First-principles data

r²SCAN run on Mg₄Zn₃Ga intermetallic (R3̄m, #166) finished: Im ε_inter at ħω = 0.5 eV = 98, Im ε_inter at ħω = 0.75 eV = 108, Im ε_inter at ħω = 1 eV = 50, Im ε_inter at ħω = 1.25 eV = 23, Im ε_inter at ħω = 1.5 eV = 14, Im ε_inter at ħω = 2 eV = 6.4
r²SCAN run on Zr₄IrCu₃ intermetallic (R3̄m, #166) finished: absorption cross section per particle volume (C_abs/V) for a small sphere immersed in water, 400 to 700 nm = 21 μm²/μm³, absorption cross section per particle volume (C_abs/V) for a small sphere immersed in water, 700 to 1350 nm = 4.6 μm²/μm³